Computed values

DFT (r2SCAN) run on Ag2O3 [Fdd2], Al substituting for Ag, 1 in 12 finished: cell parameter a = 10.45 Å, unit-cell parameter b = 12.89 Å, c lattice constant = 3.628 Å, average of the 4 shortest interatomic distances from the doping site = 1.877 Å, relative change in mean atomic volume = -2.348 %